Simulation summary

| Crystal | Space group | System | Functional | Remark | Result |
|---|---|---|---|---|---|
| Li3NbO4 (lithium orthoniobate) | I-43m | Nb-on-Li antisite | HSE06 | - | emission FWHM at 300 K for hole capture in charge state +3 0.76 eV |
| HgMg3Se4 | Pmn2_1 | substitutional Li on the Mg site, 4b site (0.25, 0.33, 0.5) | r2SCAN+rVV10 with HSE06 band edges | further charges may be stable | PL band width W(300 K) for electron capture by the 0 state 0.43 eV |
| θ-alumina | C2/m | substitutional N on the O site, 4i, frac. coords. 0.5 0 0.76, growth conditions minimizing the defect's E_form | r2SCAN with HSE06 band edges | - | defect formation energy at mid-gap 2.04 eV |
| TiLa6Ge2S14 | P3 | - | r2SCAN | - | theoretical E_g^dir 0.79 eV |
| ZnY2O4(100) slab | C2/m | O-terminated, with O and Y beneath | r2SCAN | - | outward shift δz of outer O atoms with respect to mid-slab -0.12 Å |
| LiCsCN2 | P2/c | substitutional K on the Cs site, growth conditions giving the lowest defect formation energy | r2SCAN with HSE06 band edges | - | ΔE_f(q = 0) with the Fermi energy at the VBM 0.22 eV; ΔE_f(q = -1) with the Fermi energy at the VBM 4.10 eV; ΔE_f(q = -2) with the Fermi energy at the VBM 8.44 eV |
| VMnFeSi | F-43m | (111) surface, ending in V over Fe | r2SCAN | - | electron work function 3.84 eV |
| Tl4SiS4 | Cc | substitutional Cl on the S site, Wyckoff position 4a (0.35, 0.35, 0.63) | r2SCAN+rVV10 with HSE06 band edges | further charges may be stable | transition level (+/-) above E_v 1.85 eV; transition level (+/-) below E_c 0.59 eV |
| In3Au3Sr(121) slab | Pmmn | In-terminated, with 2 Au beneath | r2SCAN | - | isotropic part of the surface stress tensor (positive for tension) 1.0 N/m |
| beta-silicon nitride | P6_3/m | interstitial Au | DD-RSH-CAM | - | double donor level (2+/+) above E_v 0.10 eV; double donor level (2+/+) below E_c 6.82 eV; donor level (+/0) above E_v 4.16 eV; donor level (+/0) below E_c 2.75 eV; acceptor level (0/-) above E_v 4.41 eV; acceptor level (0/-) below E_c 2.51 eV |
| AlFe7 | I4/mmm | dilute Ga impurity | r2SCAN | it replaces Al; with a chemical potential of -0.83 eV for the replaced atom | enthalpy of solution from the pure element -0.56 eV |
| Sr3B2S6 | C2/c | interstitial S, growth conditions giving the lowest defect formation energy | r2SCAN with HSE06 band edges | further charges may be stable | defect formation energy at mid-gap 0.90 eV |